Computed values

compound	symmetry	case	method	result
ZnAg8Au2	-	(001) surface slab, film thickness ~12 Å, plane indexed on the ordered lattice, Cu replacing the outermost Ag atoms	HSE06	density of states within about 0.2 eV of the Fermi level 0.228 states/eV per atom
NiTaSi	F-43m	-	r2SCAN	lattice constant a 5.630 Å; density 9.965 g/cm³; mean distance to the nearest neighbour 2.438 Å; mean distance from Ni to its 8 nearest neighbours 2.438 Å
Al2Ga5InAs8	R3m	-	HSE06	theoretical widest gap near the Fermi level 1.023 eV; theoretical gap between filled and empty levels 1.023 eV
Sn2AuCu4Ag	Amm2	Mg substitutional on Ag (MgAg), site fraction 1/4	HSEsol	density of states within about 0.4 eV of the Fermi level 0.205 states/eV per atom